Computed values

According to rev-vdW-DF2, CH3C(CH2)NH2* → CH2C(CH2)NH2* + H* on the Al-terminated NiAl(100) surface (remark: this method missed its lab check; a much lower path may exist) has an activation energy from the adsorbed reactant of 1.31 eV and a transition-state energy referenced to the vapour-phase reactant of -1.26 eV.

At the r2SCAN+rVV10//rev-vdW-DF2 level, the reaction Pt(CH3)3(Cp)* → Pt(cyclo[CCHCHCHCH])(CH3)3* + H* on Si-terminated PtSi(011) (axes b < a < c) precovered with 17.7 Pt per nm² (1.58 nm² cell) (remark: the same calculation in rev-vdW-DF2 missed its lab check on clean surfaces' barriers; an adsorbed state may be short-lived; the surface itself rearranges) shows an activation energy from the adsorbed reactant of 1.01 eV.

According to r2SCAN+rVV10//rev-vdW-DF2, Ru(CH3)Cl(CO)3* → RuCl(CO)3* + CH3* on Al/Ru-terminated RuAl(110) (remark: the same calculation in rev-vdW-DF2 missed its lab check; the slab's lower magnetic state isn't used) has an activation energy from the adsorbed reactant of 1.20 eV.

According to r2SCAN+rVV10//rev-vdW-DF2, decomposition of CCHCHCC* to CHCHC* + C2* on D0₂₃-structured (I4/mmm) ZrAl3(110) with Al termination (remark: the same calculation in rev-vdW-DF2 missed its lab check) has an activation energy from the adsorbed reactant of 1.63 eV.